Simulation summary

Task: estimate the r2SCAN+rVV10 result for a bilayer of GaSe-type Ga2SSe (Se-Ga-Ga-S from the bottom) on GaSe with its upper layer shifted 5/6 of the cell's long diagonal from AbbA AccA stacking (sites lettered from the bottom, anions in capitals, strained to a common lattice, AbbA BaaB is at 1/3) (remark: not checked against measurements).
Answer: total energy relative to AbbA BaaB stacking 40.84 meV per unit cell, distance from the top atomic plane of the lower layer to the bottom atomic plane of the upper layer 3.687 Å and Δφ (electrostatic potential in vacuum, above minus below) -221.2 mV

Task: estimate the optB86b-vdW result for an antiparallel bilayer of GaSe-type AlS midway between AbbA BaaB and AbbA CbbC stacking (sites lettered from the bottom, anions in capitals) (remark: not checked against measurements).
Answer: total energy relative to AbbA BaaB stacking 12.39 meV per unit cell and distance from the top atomic plane of the lower layer to the bottom atomic plane of the upper layer 3.284 Å

Task: estimate the optB86b-vdW result for an antiparallel bilayer of GaSe-type AlSe on GaSe in AbbA AccA stacking (sites lettered from the bottom, anions in capitals, strained to a common lattice) (remark: not checked against measurements; sensitive to the choice of valence shells).
Answer: total energy relative to AbbA BaaB stacking 65.79 meV per unit cell and distance from the top atomic plane of the lower layer to the bottom atomic plane of the upper layer 3.855 Å

Task: estimate the HSE06-D3(BJ) on r2SCAN+rVV10 geometries result for a bilayer of GaSe-type GaInS2 (S-Ga-In-S from the bottom) in AbbA CbbC stacking (sites lettered from the bottom, anions in capitals) (remark: not checked against measurements; sensitive to the layer spacing, which this method didn't relax).
Answer: total energy relative to AbbA BaaB stacking -1.72 meV per unit cell